First-principles data

breakup of surface-bound Ti(CH3C(CH2)CH3)F3 into TiF3 and CH3C(CH2)CH3 adsorbates on aluminum-terminated gamma-TiAl(110) by harmonic transition-state theory on r²SCAN+rVV10//rev-vdW-DF2 (remark: the same calculation in rev-vdW-DF2 missed its lab check on barriers; the slab's lower magnetic state isn't used) -> log10 of the rate constant of the forward reaction in s⁻¹ at 200 °C 2.1, log10 of the rate constant of the forward reaction in s⁻¹ at 300 °C 3.9, log10 of the rate constant of the forward reaction in s⁻¹ at 400 °C 5.2
the reaction Rh(CH2CHCH2)3* → Rh(CH2CHCH2)2(CH2CHCH)* + H* on Rh(211) by harmonic transition-state theory on optB88-vdW//rev-vdW-DF2 (remark: the same calculation in rev-vdW-DF2 missed its lab check on barriers; it probably has a faster way to split) -> log10 of the rate constant of the forward reaction in s⁻¹ at 200 °C 8.2, log10 of the rate constant of the forward reaction in s⁻¹ at 300 °C 9.0, log10 of the rate constant of the forward reaction in s⁻¹ at 400 °C 9.6, log10 of the backward rate constant in site⁻¹ s⁻¹ at 300 °C and unit coverages 4.1, log10 of the reactive sticking coefficient at 300 °C 0.0
the reaction Ta((CH3)3CN)(NH3)* → Ta(NH3)* + (CH3)3CN* on N-terminated ε-TaN(10-11) by harmonic transition-state theory on optB88-vdW//rev-vdW-DF2 (remark: the same calculation in rev-vdW-DF2 missed its lab check on barriers; the saddle has no imaginary mode on a rigid slab) -> log10 of the rate constant of the forward reaction in s⁻¹ at 200 °C 3.0, log10 of the rate constant of the forward reaction in s⁻¹ at 300 °C 4.7, log10 of the rate constant of the forward reaction in s⁻¹ at 400 °C 5.9, log10 of the backward rate constant in site⁻¹ s⁻¹ at 300 °C and unit coverages 3.9
Mo(OH)Cl4_ads → MoCl4_ads + OH_ads on Mo2N(001) (β phase, Mo/N surface termination) by harmonic transition-state theory on rev-vdW-DF2 (remark: this method missed its lab check on barriers) -> log10 of the rate constant of the forward reaction in s⁻¹ at 200 °C 3.9, log10 of the rate constant of the forward reaction in s⁻¹ at 300 °C 5.5, log10 of the rate constant of the forward reaction in s⁻¹ at 400 °C 6.6, log10 of the backward rate constant in site⁻¹ s⁻¹ at 300 °C and unit coverages 2.7
the reaction NH2* + O* → NH* + OH* on Ni(111) by harmonic transition-state theory on RPBE//rev-vdW-DF2 -> log10 k_fwd (s⁻¹ per site, unit coverages) at 200 °C 2.9, log10 k_fwd (s⁻¹ per site, unit coverages) at 300 °C 4.7, log10 k_fwd (s⁻¹ per site, unit coverages) at 400 °C 5.9, log10 of the backward rate constant in site⁻¹ s⁻¹ at 300 °C and unit coverages 3.9
SiH3SiHSiH3* → SiH3SiH* + SiH3* on the Si-terminated C49-TiSi2(021) surface (a < c < b) by harmonic transition-state theory on rev-vdW-DF2 (remark: this method missed its lab check on barriers; the saddle has no imaginary mode on a rigid slab) -> log10 of the rate constant of the forward reaction in s⁻¹ at 200 °C 9.1, log10 of the rate constant of the forward reaction in s⁻¹ at 300 °C 9.7, log10 of the rate constant of the forward reaction in s⁻¹ at 400 °C 10.2, log10 of the backward rate constant in site⁻¹ s⁻¹ at 300 °C and unit coverages 4.8
reaction W(N(CH3)2)* + H* → W* + HN(CH3)2* on W(110) by harmonic transition-state theory on RPBE//rev-vdW-DF2 (remark: the saddle is only one stage's, and another may be higher; DFT didn't follow the whole path) -> log10 k_fwd (s⁻¹ per site, unit coverages) at 200 °C 1.6, log10 k_fwd (s⁻¹ per site, unit coverages) at 300 °C 3.7, log10 k_fwd (s⁻¹ per site, unit coverages) at 400 °C 5.2, log10 of the backward rate constant in site⁻¹ s⁻¹ at 300 °C and unit coverages 8.5
the reaction MoH* → Mo* + H* on Mo(321) by harmonic transition-state theory on optB88-vdW//rev-vdW-DF2 (remark: the same calculation in rev-vdW-DF2 missed its lab check on barriers) -> log10 of the rate constant of the forward reaction in s⁻¹ at 200 °C 11.8, log10 of the rate constant of the forward reaction in s⁻¹ at 300 °C 12.0, log10 of the rate constant of the forward reaction in s⁻¹ at 400 °C 12.2, log10 of the backward rate constant in site⁻¹ s⁻¹ at 300 °C and unit coverages 11.1
the reaction CH3NH2* → CH3NH* + H* on Si-terminated tetragonal MoSi2(112) by harmonic transition-state theory on optB88-vdW//rev-vdW-DF2 (remark: the same calculation in rev-vdW-DF2 missed its lab check on barriers) -> log10 of the rate constant of the forward reaction in s⁻¹ at 200 °C 5.0, log10 of the rate constant of the forward reaction in s⁻¹ at 300 °C 6.3, log10 of the rate constant of the forward reaction in s⁻¹ at 400 °C 7.3, log10 of the backward rate constant in site⁻¹ s⁻¹ at 300 °C and unit coverages -0.3, log10 of the reactive sticking coefficient at 300 °C -0.3
the reaction H2* + O* → OH* + H* on Ru(0001) by harmonic transition-state theory on rev-vdW-DF2 (remark: this method missed its lab check on barriers) -> log10 k_fwd (s⁻¹ per site, unit coverages) at 200 °C 1.0, log10 k_fwd (s⁻¹ per site, unit coverages) at 300 °C 3.0, log10 k_fwd (s⁻¹ per site, unit coverages) at 400 °C 4.4, log10 of the backward rate constant in site⁻¹ s⁻¹ at 300 °C and unit coverages 4.1
C2H6* → 2 CH3* on Al-terminated RuAl(100) by harmonic transition-state theory on r²SCAN+rVV10//rev-vdW-DF2 (remark: the same calculation in rev-vdW-DF2 missed its lab check on barriers) -> log10 of the rate constant of the forward reaction in s⁻¹ at 200 °C -12.7, log10 of the rate constant of the forward reaction in s⁻¹ at 300 °C -8.2, log10 of the rate constant of the forward reaction in s⁻¹ at 400 °C -5.0, log10 of the backward rate constant in site⁻¹ s⁻¹ at 300 °C and unit coverages -10.1, log10 of the reactive sticking coefficient at 300 °C -20.2
reaction SiCH3* → CH3* + Si* on Si-terminated TiSi(210) (axes b < c < a) by harmonic transition-state theory on RPBE//rev-vdW-DF2 -> log10 of the rate constant of the forward reaction in s⁻¹ at 200 °C 4.2, log10 of the rate constant of the forward reaction in s⁻¹ at 300 °C 5.8, log10 of the rate constant of the forward reaction in s⁻¹ at 400 °C 7.0, log10 of the backward rate constant in site⁻¹ s⁻¹ at 300 °C and unit coverages 9.0
CF2C(O)CC(CF)O* dissociation into CF2C(O)CCO* and CF* on Cu(111) by harmonic transition-state theory on optB88-vdW//rev-vdW-DF2 (remark: the same calculation in rev-vdW-DF2 missed its lab check on barriers) -> log10 of the rate constant of the forward reaction in s⁻¹ at 200 °C 3.2, log10 of the rate constant of the forward reaction in s⁻¹ at 300 °C 4.9, log10 of the rate constant of the forward reaction in s⁻¹ at 400 °C 6.1, log10 of the backward rate constant in site⁻¹ s⁻¹ at 300 °C and unit coverages 3.6
the reaction CCCC* → CCC* + C* on Al/Rh-terminated RhAl(110) by harmonic transition-state theory on rev-vdW-DF2 (remark: this method missed its lab check on barriers) -> log10 of the rate constant of the forward reaction in s⁻¹ at 200 °C -11.5, log10 of the rate constant of the forward reaction in s⁻¹ at 300 °C -7.3, log10 of the rate constant of the forward reaction in s⁻¹ at 400 °C -4.3, log10 of the backward rate constant in site⁻¹ s⁻¹ at 300 °C and unit coverages 5.0
Langmuir–Hinshelwood step IrF6* + AlH3* → IrF5* + AlH3F* on Ir(111) by harmonic transition-state theory on RPBE//rev-vdW-DF2 (remark: a bond is so stretched that an adsorbate may be little more than its pieces; the barrier may be far too high, as the path may not begin at the reactant's lowest pose) -> log10 k_fwd (s⁻¹ per site, unit coverages) at 200 °C 2.9, log10 k_fwd (s⁻¹ per site, unit coverages) at 300 °C 4.5, log10 k_fwd (s⁻¹ per site, unit coverages) at 400 °C 5.7, log10 of the backward rate constant in site⁻¹ s⁻¹ at 300 °C and unit coverages -19.4
dissociation of SiHN(C(CH3)(NCH3))(CH3)* into Me-amd* and SiH* on Ni/Si-terminated NiSi(111), Me-amd: N,N'-dimethylacetamidinate by harmonic transition-state theory on RPBE//rev-vdW-DF2 (remark: the surface itself rearranges; the saddle has no imaginary mode on a rigid slab) -> log10 of the rate constant of the forward reaction in s⁻¹ at 200 °C 13.0, log10 of the rate constant of the forward reaction in s⁻¹ at 300 °C 13.1, log10 of the rate constant of the forward reaction in s⁻¹ at 400 °C 13.1
reaction Ni(Me-amd)* → Ni(CH3NC(CH3)NCH2)* + H* on Ni-terminated δ-Ni2Si(100) (axes b < a < c), Me-amd: N,N'-dimethylacetamidinate by harmonic transition-state theory on r²SCAN+rVV10//rev-vdW-DF2 (remark: the same calculation in rev-vdW-DF2 missed its lab check on barriers; the barrier may be too low, as DFT didn't follow the whole path) -> log10 of the rate constant of the forward reaction in s⁻¹ at 200 °C 4.9, log10 of the rate constant of the forward reaction in s⁻¹ at 300 °C 6.3, log10 of the rate constant of the forward reaction in s⁻¹ at 400 °C 7.3, log10 of the backward rate constant in site⁻¹ s⁻¹ at 300 °C and unit coverages 7.4
the reaction Ta(CH3)2Cl* → Ta(CH3)Cl* + CH3* on Al-terminated Al3Ta(110) by harmonic transition-state theory on RPBE//rev-vdW-DF2 (remark: the saddle is mainly another motion than the bond's breaking) -> log10 of the rate constant of the forward reaction in s⁻¹ at 200 °C 9.5, log10 of the rate constant of the forward reaction in s⁻¹ at 300 °C 10.2, log10 of the rate constant of the forward reaction in s⁻¹ at 400 °C 10.7, log10 of the backward rate constant in site⁻¹ s⁻¹ at 300 °C and unit coverages 6.5
SiF2I2* → SiF2I* + I* step on the Si-terminated RhSi(011) slab (MnP prototype, axes b < a < c) by harmonic transition-state theory on rev-vdW-DF2 (remark: this method missed its lab check on barriers) -> log10 of the rate constant of the forward reaction in s⁻¹ at 200 °C 11.9, log10 of the rate constant of the forward reaction in s⁻¹ at 300 °C 12.1, log10 of the rate constant of the forward reaction in s⁻¹ at 400 °C 12.2, log10 of the backward rate constant in site⁻¹ s⁻¹ at 300 °C and unit coverages -1.4, log10 of the reactive sticking coefficient at 300 °C -0.1